First-principles data

[r2SCAN+rVV10] Pd2BiTe in P-6m2: average volume per atom = 21.9 Å^3/atom
[r2SCAN] LuNiP in P63/mmc: average volume per atom = 15.9 Å^3/atom
[r2SCANh] Sr16Rh8Ta7SbO48 in I4/m: average volume per atom = 12.4 Å^3/atom
[r2SCAN] ZnMo2O7 in P2_1: average volume per atom = 18.1 Å^3/atom
[r2SCAN] Mg4TeS3 in Pm-3m: average volume per atom = 20.0 Å^3/atom
[r2SCAN] RaCoO2 in Cmcm: average volume per atom = 16.7 Å^3/atom
[r2SCAN] CuNb2CS2 in P3m1: average volume per atom = 14.7 Å^3/atom
[HSE06] GeV2O6 in P42/mnm: average volume per atom = 9.5 Å^3/atom
[r2SCAN] TiRh2Cu in P4/mmm: average volume per atom = 13.6 Å^3/atom
[r2SCAN] ZrTaC2 in R-3m: average volume per atom = 12.0 Å^3/atom
[HSE06+D3] CdInAsS in R3m: average volume per atom = 26.0 Å^3/atom
[r2SCAN] Ac2Ir3Sn5 in Ibam: average volume per atom = 23.7 Å^3/atom